Simulation summary

## Cu2TlCsSe2 [No. 63]
r2SCAN+rVV10 results
formation energy per atom: -0.54 eV per atom

## HfZnBa2Te5 [No. 36]
r2SCAN+rVV10 shifted to the HSE06 gap results
calculated blueshift of the absorption onset from the bandgap: 0.31 eV
direct absorption onset at α = 10 μm⁻¹: 2.29 eV
absorption coefficient at 589 nm from direct transitions: 2.0 per μm
η_max of an ideal 0.5 μm thick solar cell (direct transitions only): 19.9 %

## AgLaSrS3 [No. 62]
r2SCAN+rVV10 results
c-axis hole effective mass: 0.86 m_0
effective mass of holes in the b direction: 1.4 m_0
hole effective mass along [100]: 3.4 m_0

## ZnCs6F8 [No. 148]
DFT (r2SCAN) results
electron band mass: 0.51 m_0

## BiSnPdBa [No. 63]
r2SCAN+rVV10 results
abs(CQ) for Bi: 743 MHz
Bi NQR frequency ν_NQR (highest line): 123 MHz

## Ba2ZnO3 [C2/c]
DFT (r2SCAN) results
5p-projected electron count per Ba site in the occupied bands: 5.9
VBM-referenced center of mass of the occupied Ba 5p partial DOS: -10.81 eV
3d-projected electron count per Zn site in the occupied bands: 9.9
VBM-referenced center of mass of the occupied Zn 3d partial DOS: -4.94 eV
2p-projected electron count per O site in the occupied bands: 5.4
VBM-referenced center of mass of the occupied O 2p partial DOS: -1.24 eV

## In11Sr3 [No. 71]
DFT (r2SCAN) results
K0: 40 GPa

## HfMnRuPt [F-43m]
DFT (r2SCAN) results
net spin moment: 1.23 μB per atom

## PuCd2MgO6 [No. 146]
r2SCAN+U results
net spin moment: 0.20 μB per atom

## Sn4Co2Sc3 [No. 12]
DFT (r2SCAN) results
main component Vzz of the EFG tensor at Co: -2.23 ×10²¹ V/m²
cobalt electric field gradient (EFG) asymmetry parameter: 0.85
abs(CQ) for Co: 22.6 MHz
Co NQR frequency ν_NQR (highest line): 4.47 MHz

## GaIn3Au12 [No. 123]
DFT (r2SCAN) results
unscreened intraband plasma energy: 7.60 eV
lowest principal unscreened plasma frequency: 7.35 eV
plasmonic figure of merit −ε′/ε″ at 633 nm: 1.3
absorptance averaged over the solar spectrum in the opaque limit: 23 %
visible light transmission (VLT) through a 10 nm film: 36 %
spectral width of the indefinite-permittivity range: 0.00 eV

## Sc2Si [P-62m]
DFT (r2SCAN) results
Sc–Si nearest-neighbor distance: 2.72 Å

## PbPdYb [No. 189]
DFT (r2SCAN) results
5d-projected electron count per Yb site in the occupied bands: 1.7
normalized first moment of the occupied Yb 5d projected density of states about EF: -3.41 eV
4f-projected electron count per Yb site in the occupied bands: 13.7
normalized first moment of the occupied Yb 4f projected density of states about EF: -0.28 eV
4d-projected electron count per Pd site in the occupied bands: 9.3
normalized first moment of the occupied Pd 4d projected density of states about EF: -3.16 eV

## AlZn2Y3 [No. 123]
DFT (r2SCAN) results
color coordinate L*: 78
a*: 1
CIELAB b*: 1
C*: 2

## Na2CsSbBr6 [No. 146]
r2SCAN+rVV10 results
in-plane (ab) electron effective mass: 8.5 m_0
c-axis electron effective mass: 31 m_0

## Bi2InAu4Sb [No. 139]
r2SCAN+rVV10 results
optical reflectivity R at 450 nm: 83 %
optical reflectivity R at 550 nm: 82 %
optical reflectivity R at 633 nm: 83 %
optical reflectivity R at 650 nm: 83 %